Simulation summary

Formula; Symmetry; System; experiment; Functional; Remark; Result
monoclinic AlGa₂BP₄; Pm, #6; -; -; PBEsol0; doubtful: it includes the strain energy of another functional's geometry; GaBP₂–GaAlP₂ mixing energy (Pmc21 endmembers as reference) 71.33 meV atom⁻¹
monoclinic Sn₂AuSb₂; C2/c, #15; (001)-oriented surface, 9.8-Å-thick slab; -; PBEsol; -; surface energy γ 0.4 J m-2
cubic ordered Ta₀.₅Nb₀.₅Co₂; F4̄3m, #216; manganese atom occupying a cobalt lattice site, 1/16 substitution; -; PBE; -; ΔE_sub -0.1 eV
CsCl-type TiCo; -; (110)-oriented surface, 16.9-Å-thick slab; -; MEAM (force field); -; surface energy γ 2.8 J m-2
orthorhombic Cr₃B₄; Immm, #71; (100)-oriented surface, 7.2-Å-thick slab; -; PBEsol; doubtful; surface energy γ 4.0 J m-2
BiSb₃Se₄Te₂; -; sheet; -; WC; doubtful: it includes the strain energy of another functional's geometry; alloy formation energy referenced to the corresponding Bi₂Se₂Te and Sb₂Se₂Te sheets 1.866 meV atom⁻¹
monoclinic Al₂In₃P₃As₂; Cm, #8; -; -; PBE; -; avg. distance from Al to its 4 NNs 2.449 Å
Ga3As2Sb; Cc; (010) surface, 3.6 Å film; -; MACE-MPA-0+D3(BJ) (machine-learned potential); -; surface energy γ 0.6 J m-2
CdO; F-43m; (110) surface, 7.1 Å film; CdO (Fm-3m): mean surface energy = 0.5 J/m² (rough surface enthalpy from heat of dissolution of powder, heat of solution calorimetry); LDA; -; surface energy γ 1.0 J m-2
cubic Ca₂Si; Fm3̄m, #225; -; -; r²SCAN; -; cell volume per atom 31 Å³/atom
orthorhombic KO₄Cl; Pnma, #62; (001)-oriented surface, 3.6-Å-thick slab; bulk KO4Cl (Pnma): band gap = 6.0 eV (approximate value); PBE; -; calculated VBM–CBM gap 5.9 eV
SiTiN2; R-3m; Mo substituting for Ti, 1 in 7; -; optB88-vdW; doubtful: it includes the strain energy of another functional's geometry; ΔE_sub 2.4 eV
monoclinic WP₂; C2/m, #12; (100)-oriented surface, 11.1-Å-thick slab; -; AM05; -; average DOS within approximately ±0.2 eV of the Fermi level 0.419 states/eV per atom
6R-CaSi2; R-3m; (11-20) surface, 3.9 Å film; -; PBE+D3; -; vacuum work function 3.8 eV
AuAl; Pnma; (001) surface, 12.5 Å film; -; LDA; -; average DOS within approximately ±0.2 eV of the Fermi level 0.328 states/eV per atom
zinc-blende CdTe; F-43m; Mn substituting for Cd, 1 in 16; -; PBEsol; -; ΔE_sub 0.9 eV